Computed values

Compound; Space group; Theory; Direct absorption onset at α = 1 μm⁻¹ [eV]; Theoretical absorption onset energy minus bandgap [eV]; Direct absorption onset at α = 10 μm⁻¹ [eV]; Coefficient of direct absorption for 589 nm light [per μm]; Ideal solar cell efficiency for a 0.5 μm thick absorber with direct absorption only [%]
Cs3 F9 Pb1 Zn2; No. 164; r2SCAN shifted to the HSE06 gap; 6.42; 0.79; 6.42; 0.00; 0.0